Computed values

- GaAs: DFT (r2SCAN) Voigt–Reuss–Hill shear modulus 46.14 GPa, polycrystalline Young's modulus (Hill) 114.2 GPa, C11 116.1 GPa, C12 50.94 GPa, C44 58.24 GPa; vs experimental value: shear modulus = 47 GPa (polycrystal, 298 K), Young's modulus = 119 GPa (single crystal), C11 = 118.8 GPa (single crystal, 293 K, ultrasonic), C12 = 53.8 GPa (cubic, single crystal), C44 = 59.6 GPa (cubic, 298 K)